DFT results

Task: estimate the DD-RSH-CAM with spin-orbit coupling result for Ag2GeHgS2Se2 (P1).
Answer: calculated DD-RSH-CAM minimum direct gap minus fundamental gap 0.00 eV

Task: estimate the DD-RSH-CAM with spin-orbit coupling result for CaO8SrU2 (R-3m).
Answer: calculated DD-RSH-CAM minimum direct gap minus fundamental gap 0.31 eV

Task: estimate the DD-RSH-CAM with spin-orbit coupling result for BeSnP2 (I-42d).
Answer: calculated DD-RSH-CAM minimum direct gap minus fundamental gap 0.07 eV

Task: estimate the DD-RSH-CAM with spin-orbit coupling result for O8SnTi3 (P2/m).
Answer: calculated DD-RSH-CAM minimum direct gap minus fundamental gap 0.00 eV

Task: estimate the DD-RSH-CAM with spin-orbit coupling result for zinc-blende AlAs (F-43m).
Answer: calculated DD-RSH-CAM minimum direct gap minus fundamental gap 0.94 eV

Task: estimate the DD-RSH-CAM with spin-orbit coupling result for AgBaLaSe3 (Cmcm).
Answer: calculated DD-RSH-CAM minimum direct gap minus fundamental gap 0.34 eV

Q: What does DD-RSH-CAM with spin-orbit coupling give for FP5Sr8 (P1)?
A: The calculated DD-RSH-CAM minimum direct gap minus fundamental gap is 0.00 eV.

Task: estimate the DD-RSH-CAM with spin-orbit coupling result for BiO4Ta (P-1).
Answer: calculated DD-RSH-CAM minimum direct gap minus fundamental gap 0.00 eV

Task: estimate the DD-RSH-CAM with spin-orbit coupling result for In3PS3 (Pmn21).
Answer: calculated DD-RSH-CAM minimum direct gap minus fundamental gap 0.00 eV

Task: estimate the DD-RSH-CAM with spin-orbit coupling result for As2BaGa2 (P21/c).
Answer: calculated DD-RSH-CAM minimum direct gap minus fundamental gap 0.08 eV

Task: estimate the DD-RSH-CAM with spin-orbit coupling result for GaAlSe3 (Cc).
Answer: calculated DD-RSH-CAM minimum direct gap minus fundamental gap 0.00 eV

Task: estimate the DD-RSH-CAM with spin-orbit coupling result for Ag2GeO3 (P212121).
Answer: calculated DD-RSH-CAM minimum direct gap minus fundamental gap 0.00 eV